DFT results

According to rev-vdW-DF2, decomposition of adsorbed Ir(CH2CHCH2)(CO) to adsorbed Ir(CO) and adsorbed CH2CHCH2 on the Ir(111) surface (remark: this method puts whole depositions too far uphill) has a reaction energy E_rxn, non-interacting separate adsorbates of 0.28 eV.
According to r2SCAN, a P dopant on a Si site (P_{Si}) in fluorite-type NiSi2 (remark: not checked against measurements) has an isotropic elastic dipole (positive for lattice expansion) of 1.8 eV.
According to HSE06, Mg on Si's site next to interstitial H in 4H-SiC (P63mc) (4H polytype, charge 0, spin 1/2, on the quasi-cubic site of Si, about C1 symmetry, nucleus: C with 3 Si at 1.85 to 1.87 Å and 1 Mg at 2.07 Å, with the most spin) has a ¹³C hyperfine A-tensor eigenvalue closest to zero of -1.14 MHz, a ¹³C hyperfine tensor eigenvalue with the second-largest absolute value of -1.29 MHz, a largest-magnitude principal value of the ¹³C hyperfine tensor of 133 MHz and a core contribution to A_iso(¹³C) of -51.9 MHz.
At the PBE0-D3(BJ)//ωB97X-D3(BJ) level, gaseous As(vinyl) (name: vinylarsenic) (remark: not checked against measurements) shows an IE_v of 8.36 eV, a first adiabatic ionization energy of 8.30 eV, an E(neutral) − E(anion) with both at the neutral equilibrium geometry of 0.95 eV, an adiabatic electron affinity EA_ad of 1.03 eV and a VDE (anion) of 1.04 eV.
At the RPBE level, Ag at the Σ5 (001) twist grain boundary in fcc Rh (solute concentration at the boundary of 1 atom/0.72 nm²) (remark: only its sign in r2SCAN was checked against measurements) shows a solute-induced change in the work of separation per solute atom in the Rice-Wang model, lowest-energy site on either fracture surface (negative = embrittling) of -0.64 eV.
According to RPBE//rev-vdW-DF2, decomposition of adsorbed MoO(CH3)Cl3 to adsorbed MoOCl3 and adsorbed CH3 on the Mo(111) surface (remark: only an estimate, as no saddle converged; a reactant or product has no intact minimum; further bonds break past the saddle) has an intrinsic activation energy of the surface step, from the adsorbed reactant of 0.90 eV.
According to harmonic transition-state theory on RPBE//rev-vdW-DF2, the loss of one Cl atom from adsorbed AlClI to the Al/Co-terminated CoAl(110) surface, leaving AlI* and Cl* (remark: a bond is so stretched that an adsorbate may be little more than its pieces; the barrier may be far too high, as the path may not begin at the reactant's lowest pose) has a log10(k1/s⁻¹), forward step, T = 200 °C of 2.7, a log10(k1/s⁻¹), forward step, T = 300 °C of 4.4 and a log10(k1/s⁻¹), forward step, T = 400 °C of 5.6.
At the ωB97X-D3(BJ) level, the gas-phase oxidative addition of HCl to Ru(C6H6) to form RuH(C6H6)Cl shows a length of the chlorine–hydrogen bond that reacts in the second reactant of 1.28 Å, a Mayer bond order of the reacting Cl-H bond in the second reactant of 0.99 and a Hirshfeld partial charge on the Cl atom of the second reactant of -0.13 e.
At the HSE06-D3//r²SCAN+rVV10 level, HF adsorbed on fluorinated β-Ga2O3(010) with 2.9 terminal and 8.7 bridging F per nm² (molecularly adsorbed at 0.73 per nm²) (remark: not checked against measurements; the surface is metastable, as it has a lower form) shows an electronic adsorption energy ΔE_ads, exothermic negative of -1.18 eV.
According to r2SCAN, a free-standing 0.58 nm diameter [100] nanowire of RuAl (Pm-3m) (6 atoms per repeat, as Al3Ru3) (remark: magnetic here, unlike the bulk, perhaps spuriously) has a DOS at EF of 0.658 states/(eV atom).
At the transition-state theory on rev-vdW-DF2//r²SCAN+rVV10 level, the reaction Hf(NO3)4 → HfN4O12* (with its ring open) at a full inhibitor layer of butanethiol (bound by BuSH → C4H9S* + ½ H2; 5.7 per nm²), less one molecule per cell, on clean Ru(0001) surface (in-plane cell area 1.57 nm², pressure of the gas 10 Pa) (remark: not checked against measurements; from a constrained structure, not a true saddle; the adsorbed precursor is ionized, so this holds only at about one per cell; the inhibitors move aside, over an unknown barrier; the top may be a constrained point on the way into the layer; with estimated vibrations) shows an Arrhenius activation energy of the surface reaction starting from the adsorbed state at 250 °C of 0.31 eV and a log k (base 10, k in s⁻¹) for the surface reaction from the adsorbed state at 250 °C of 9.3.
At the RPBE//rev-vdW-DF2 level, the elementary step NH3* + O* → NH2* + OH* on Ni(111) (remark: a lower minimum lies just before the saddle) shows an activation barrier with respect to the separately adsorbed reactants of 1.07 eV.
At the RPA@PBEsol//r²SCAN+rVV10 level, the HCl/β-Si3N4(0001) adsorption system with site densities of 6.0 per nm² for NH2 and 6.0 per nm² for NH (molecularly adsorbed at 0.67 per nm²) (remark: not checked against measurements; at best metastable, as a reacted form is lower in r2SCAN+rVV10) shows an electronic adsorption energy ΔE_ads, exothermic negative of -0.09 eV.
According to optB88-vdW//rev-vdW-DF2, the reaction Ti(CH3CH(CH3)O)* → Ti* + CH3CH(CH3)O* on Si-terminated C54-TiSi2(111) (remark: the same calculation in rev-vdW-DF2 missed its lab check; no saddle was found on the path) has an activation energy along the proposed path, from the adsorbed reactant of 1.20 eV.
According to r2SCAN, a-Ga-Zn-O (Ga:Zn = 2:1) containing an H_i defect (remark: a learned potential made the glass; not checked against measurements; some of its traps are shallow in r2SCAN, and may ionise in a larger cell) has a standard deviation σ across sites of the energy of H bound as O–H beside two trapped electrons with respect to hydridic H, both at charge -1 of 0.37 eV.
At the HSE06 level, Ge on Al's site in rhombohedral LaAlO3 (R-3c) (in its lowest form at each charge) (remark: rough, as the host's stress is far from linear; not checked against measurements) shows a ΔEf (q = +1, EF = E_VBM) at a hydrostatic volume change ΔV/V0 = -1.5% of 32 meV, a ΔEf (q = +1, EF = E_VBM) at a hydrostatic volume change ΔV/V0 = +1.5% of -30 meV, a formation enthalpy change of the defect in charge state +1 with -2% equibiaxial strain in the (001) plane, Fermi energy at the valence-band edge of 96 meV, a formation enthalpy change of the defect in charge state +1 with +2% equibiaxial strain in the (001) plane, Fermi energy at the valence-band edge of 20 meV, a change in defect formation energy at -1% strain under uniaxial stress along [100], charge state +1, Fermi level at the VBM of 84 meV and a change in defect formation energy at +1% strain under uniaxial stress along [100], charge state +1, Fermi level at the VBM of 24 meV.